Calculated properties

| Formula | Space group | System | Theory | Remark | Result |
|---|---|---|---|---|---|
| amorphous In-Ga-Zn-O (In:Ga:Zn = 3:1:1) | - | In atom (bonded to 6 O; 3.54 Å from the defect) at an O vacancy (charge 0; the missing O was bonded to 3 In and 1 Ga; nearest metals In at 1.7 Å, Ga at 1.7 Å, In at 2.6 Å, In at 2.8 Å and In at 3.5 Å) | r2SCAN meta-GGA | not checked against measurements; a learned potential made the glass; with the core hole its sign may differ | initial-state chemical shift of the In 1s binding energy from its mean in the defect-free film -0.01 eV; initial-state In 1s core-level shift (CLS) from the same atom's binding energy in the pristine structure -0.07 eV |
| decomposition of surface-bound MoOCl$_4$ to surface-bound MoOCl$_3$ and Cl on Mo(110) with 5.3 coadsorbed O atoms per nm² | - | in-plane cell area 1.12 nm² | RPBE//rev-vdW-DF2 | the layer rearranges into a higher form than its reference, and a lower one may exist; the clean surface's value is doubtful; the top lies below the separated reactants or products | transition-state energy relative to that on the clean surface, both referenced to the gas phase 1.33 eV |
| second transition state in the aqueous cleavage of the Zn-O bond of Zn(OH)(H2O)2-OGa(OH)2(H2O) (a cluster model of an oxide of In, Ga, Zn or Sn, such as IGZO or ITO) by HCl | - | 3 further explicit waters, etchant at 1 mol/L, its parts already together, a path on which the metal first binds the new group; at this point: Zn-O breaks | B3LYP-D4/C-PCM | - | Zn–O_LG distance (LG: leaving group) 2.608 Å; imag. freq. (abs. value) 84 1/cm |
| gaseous GeFI | - | name: fluoroiodogermylene | ωB97X-D3(BJ) | - | harmonic vibrational frequency of mode 1 of 3 (ascending order) 167 1/cm; harmonic vibrational frequency of mode 2 of 3 (ascending order) 267 1/cm; harmonic vibrational frequency of mode 3 of 3 (ascending order) 674 1/cm |
| amorphous In-Ga-Zn-O (In:Ga:Zn = 10:1:1) | - | O atom (bonded to 3 In; 3.04 Å from the defect) at an O vacancy holding one H (charge -1; as H on metal; the missing O was bonded to 4 In; nearest metals In at 1.7 Å, In at 1.9 Å, In at 2.2 Å, In at 3.1 Å and In at 3.7 Å) | LAK on r2SCAN geometries | such values missed their lab check; a learned potential made the glass; it may ionize in a larger cell; metals trap two of the electrons, and in HSE06 such forms are almost never as stable as charge +1 | C_Q(¹⁷O) -3.85 MHz |
| Li2ZnSi | P63/mmc | r2SCAN structure | HSE06 + Boltzmann transport with a constant mean free path | not checked against measurements | Δρ$_⊥$/ρ$_0$ (orbital, averaged over three axes, Bλ = 100 T·nm) 2.6 %; Δρ$_⊥$/ρ$_0$ (orbital, averaged over three axes, Bλ = 1000 T·nm) 60 %; longitudinal orbital magnetoresistance Δρ/ρ at Bℓ = 100 T nm, averaged over three axes 0.22 %; longitudinal orbital magnetoresistance Δρ/ρ at Bℓ = 1000 T nm, averaged over three axes 3.3 % |
| CsCl-type ZnRh | - | DFT-r2SCAN optimised crystal structure | HSE06 + Boltzmann transport with a constant mean free path | the same calculation in r2SCAN missed its lab check | ordinary R$_H$ at 295 K (low-field limit, negative if electron-like) 1.35 ×10⁻¹⁰ m³/C |
| diamond-cubic Ge | Fd$\bar{3}$m | substitutional platinum dopant, charge state q = 0 | HSE06 hybrid DFT | rough, as its electronic state depends on the k-points; rough, as an atom is too loosely held to be harmonic; the force constants are rough | on-site force constant of Pt along the softest direction 11.8 eV/Å²; middle eigenvalue of the on-site force-constant matrix of Pt 11.8 eV/Å²; on-site spring constant k$_{max}$ of platinum in the direction of greatest stiffness 16.4 eV/Å² |